Computed values

optB86b-vdW predicts that Y3PS2 in P-3m1 has a density of states within about 0.4 eV of the Fermi level of 0.384 states/eV per atom.